compound & symmetry & system & functional & result \\
\hline
Au2GeSb & R-3m & - & MS-PBEl & density of states within about 0.4 eV of the Fermi level 0.439 states/eV per atom \\
Li3Ag2Cu & Amm2 & - & HISS & volume 15.9 Å³/atom \\
Sc3Pt2Au & P4/mmm & Au_Sc[0] center (8-fold site), 24-atom supercell, referenced to the pure elements & r2SCAN meta-GGA & defect formation energy 1.41 eV \\
CoCu8 & I4/mmm & - & GGA-PBEsol & elastic constant C13 152.4 GPa; elastic constant C33 211.1 GPa; elastic constant C44 101.1 GPa; largest spin moment on one atom 1.137 μB; Poisson's ratio (Hill average) 0.341; longitudinal speed of sound in a polycrystal 5.215 km/s \\